Simulation summary

An O atom (bonded to 3 In and 1 Ga at 1.87 to 2.42 Å) in low-density amorphous InGaZnO4 (4.75 g/cm³) (defect-free, quenched sample 1) was studied in LAK on r²SCAN geometries (remark: such values missed their lab check; a learned potential made the glass), where its quadrupole coupling C_Q of ¹⁷O equals 4.49 MHz.